{"formula": "substrate-free TiO₂ film (tetragonal rutile, P42/mnm) with (110) orientation and 6 layers of cations", "case": "2×1 cell, bare, doped with 1 Zr for Ti per 38 Å² cell, dopants in the middle layers", "xc": "r2SCAN+rVV10", "remark": "not checked against measurements", "mean Zr ECoN": 5.9, "average Zr bond length [angstrom]": 2.055, "average atoms-in-molecules (AIM) charge on zirconium [e]": 2.67, "bond-vector change averaged over bonds far from the dopants [angstrom]": 0.01}